BaO$_{6}$SrTa$_{2}$ [P4/mmm], N incorporated on the O sublattice (N$_\text{O}$) (site 1 of 3), 1 in 24 by r2SCAN -> lattice constant a 4.054 Å, lattice constant c 8.161 Å, mean distance from the doped site to its 2 nearest neighbours 1.952 Å, change in volume per atom 0.107 %
Ta5NbN3 [Cm] by SCAN -> density of states within about 0.4 eV of the Fermi level 0.350 states/eV per atom
GdN [Fm-3m], (001) surface, 4.9 Å film by PBEsol -> work function 2.35 eV
aluminum arsenide (AlAs), (110)-oriented surface, 10.0 Å film by r2SCAN -> computed band gap 1.18 eV; vs expt.: bulk AlAs (F-43m): band gap = 2.2 eV (298 K)
C$_{5}$Hf$_{6}$ [C2/m] by PBE -> bulk modulus 203 GPa
Al$_{3}$N$_{8}$Sc$_{5}$ [P$\bar{6}$m2], C incorporated on the N sublattice (C$_\text{N}$) (site 1 of 5), 12.5% C by r2SCAN -> lattice constant a 3.612 Å, lattice constant c 17.57 Å, mean distance from the doped site to its 5 nearest neighbours 2.147 Å, change in volume per atom 1.714 %
(11$\bar{2}$0)-oriented As$_{2}$Ga$_{5}$PSb$_{2}$ surface [R3m], 6.2 Å film by PET-OMat-S (machine-learned potential) -> surface energy 0.49 J/m2
AlIn$_{5}$Te$_{6}$, free-standing 2D crystal by HSE06@PBE (remark: doubtful) -> electron affinity 3.50 eV
(100)-oriented Hg$_{2}$MgSTe$_{2}$ surface [Imm2], 8.9 Å film by r2SCAN -> electron affinity 4.60 eV
BiSbSe$_{3}$, free-standing 2D crystal by HSE06@PBE -> computed band gap 1.05 eV
InGa5P3As3 [Pm] by PBEsol -> lattice constant a 6.884 Å, lattice constant b 3.975 Å, lattice constant c 9.738 Å, density 4.868 g/cm³, mean distance to the nearest neighbour 2.391 Å, β of the conventional cell 90.06 °
AgAsCdS$_{3}$ [Cc] by PET-OMat-S (machine-learned potential) -> energy of formation -0.28 eV/atom
Cd$_{5}$S$_{4}$Se [R3m] by PBE -> volume 26.8 Å³/atom
BrSW [F$\bar{4}$3m], vanadium incorporated on the W sublattice, 1 in 8 by PBE -> substitution energy -1.03 eV
Al$_{3}$Pd$_{4}$Si [R3], neutral Al on the Si site (Al$_\text{Si}$), 32-atom cell, from the pure elements by PET-MAD-S 1.6 (machine-learned potential) -> defect formation energy -0.82 eV
(010)-oriented NiPdSi$_{2}$ surface [Pmc2$_{1}$], 5.9 Å film by LDA (remark: doubtful: it includes the strain energy of another functional's geometry) -> surface energy 2.18 J/m2